Simulation summary

GeMgNb$_2$O$_8$ (space group Cm, monoclinic) / DFT-r2SCAN / cell length a: 12.47 Å / length of lattice vector b: 3.813 Å / c-axis lattice parameter: 6.592 Å
Ag$_6$Ca$_3$Si$_2$Sn$_4$ (space group C2/m, monoclinic) / DFT-PBEsol / N(E) within ~0.4 eV of E$_F$: 0.332 states/eV per atom / energy relative to the composition-weighted average of CaAg$_2$Si$_2$ and CaAg$_2$Sn$_2$ in their I4/mmm forms: 14.05 meV atom⁻¹
BrClHTl (space group Cm, monoclinic) / DFT-PBEsol / Debye characteristic temperature from elastic data: 47.10 K
Ti4CrN4 (space group I4/m) / DFT-HSE06 (remark: doubtful: it includes the strain energy of another functional's geometry) / E$_f$: -1.53 eV per atom
MoN$_3$W$_2$ (space group P-6m2, hexagonal), neutral W$_{\mathrm{Mo}}$ center, relative to the pure elements, supercell of 24 atoms / DFT-PBEsol / formation energy: 0.49 eV
Cd$_3$Se$_2$Te (space group Cc, monoclinic) / DFT-HSE06 / calculated direct band gap: 1.432 eV
AgNi2GaF8 (space group Cmmm), neutral Ga-on-Ni antisite, 24-atom cell / r2SCAN50 (remark: doubtful) / calculated widest gap in the density of states around E$_F$: 3.705 eV
Ga$_3$LaNi (space group I4mm, tetragonal), Ba$_{\mathrm{La}}$ center, 1 out of 5 / PET-MAD-S 1.6 (machine-learned potential) / substitutional energy: 1.27 eV
AlCoMn$_2$ (110) surface (space group P4mm, tetragonal), 8.0 Å thick layer / DFT-r2SCAN / N(E) within ~0.2 eV of E$_F$: 0.498 states/eV per atom / DOS spin polarization near E$_F$: -31.04 % / maximum site-projected spin moment: 4.007 μB
cobalt(II) antimonate (space group P-31m, trigonal) / DFT-PBEsol (remark: not the ground state) / net spin moment: 0.33 μ_B/atom
CaMg$_2$Zn$_9$ (100) surface (space group C2/m, monoclinic), 4.2 Å thick layer / HSEsol (remark: doubtful) / N(E) within ~0.2 eV of E$_F$: 0.375 states/eV per atom
orthorhombic Zn₄SSeTe₂ (space group #25), neutral selenium-on-sulfur antisite defect, 32-atom cell / r2SCAN+D4 / calculated widest gap in the density of states around E$_F$: 1.497 eV / calculated energy gap between occupied and unoccupied states: 1.497 eV